Calculated properties

PtAl (P4/mmm), (110) surface plane, 18.1 Å thick film
functional: DFT-LDA
remark: doubtful: it includes the strain energy of another functional's geometry
E_surf: 1.26 J/m2

MgZn3O4 (P3m1), neutral Mg-on-Zn antisite (site 1 of 6), 48-atom cell, from the pure elements
functional: r²SCAN
formation energy: -2.55 eV

TiAl3O6 (R3)
functional: GGA-PBEsol
lattice constant a: 4.876 Å
c lattice constant: 13.23 Å
mass per unit volume: 4.112 g cm⁻³
avg. NN distance r_NN: 1.881 Å
mean separation ⟨d⟩ between aluminum and its 6 closest neighbors: 1.930 Å

ZrGeSi4N8 (Pm)
functional: MACE-MPA-0+D3(BJ) (machine-learned potential)
formation energy: -0.97 eV/atom

Ga3PAs2 (P3m1)
functional: GFN1-xTB (tight binding)
V/N: 23.5 Å^3/atom

TiAu2, (001)-oriented film, thickness: approx. 13 Å
functional: GGA-PBEsol
DOS near E_F (about ±0.2 eV): 1.069 states/eV per atom
maximum local spin moment: 0.301 Bohr magnetons

ordered ZrSi0.5Ge0.5 (P2_1/m), (010) surface plane, 7.7 Å thick film
functional: rev-vdW-DF2
workfunction: 3.80 eV

BiSb3Te6 (Cm), neutral missing Te atom (site 6 of 6), 30 atoms per supercell
functional: PBE+D3(BJ)
mean radial shift ⟨Δr⟩ of the defect's first neighbours (negative if inward): -0.153 Å
maximum atomic displacement in the host lattice: 0.331 Å